[BEEF-vdW] MoPd6Zn (P4/mmm): average volume per atom = 15 Å^3/atom
[SevenNet-l3i5 (machine-learned potential)] Ti5WCo4 (P4/mmm): average volume per atom = 14 Å^3/atom